{"formula": "LaOs₂ on 6H-SiC(000-1)", "xc": "r2SCAN", "interface energy [J/m²]": 0.82}
{"formula": "Ni₂In on β-Ga₂O₃(100)", "xc": "r2SCAN", "interface energy [J/m²]": 0.97}
{"formula": "CoGa₃ on ZnSe(001)", "xc": "r2SCAN", "interface energy [J/m²]": 0.72}
{"formula": "CaSi on Si(111), with segregated Ba", "xc": "r2SCAN", "interface energy [J/m²]": 0.28}
{"formula": "La on InAlAs2(110)", "xc": "r2SCAN", "interface energy [J/m²]": -3.42}
{"formula": "PtSi on Si(110), with segregated La", "xc": "r2SCAN", "interface energy [J/m²]": 0.19}
{"formula": "TaCr₂ on AlN(0001)", "xc": "r2SCAN", "interface energy [J/m²]": 2.86}
{"formula": "ScRu on AlGaN₂(0001)", "xc": "r2SCAN", "interface energy [J/m²]": 0.42}
{"formula": "TaPt₂ on Ga₂AsSb(001)", "xc": "r2SCAN", "interface energy [J/m²]": 0.80}
{"formula": "ScRu on CdSe(10-10)", "xc": "r2SCAN", "interface energy [J/m²]": -0.65}
{"formula": "Ti₅Si₃ on Si(111), with Sb segregation", "xc": "r2SCAN", "interface energy [J/m²]": 1.17}
{"formula": "V₂AlC on c-BN(001)", "xc": "r2SCAN", "interface energy [J/m²]": 2.97}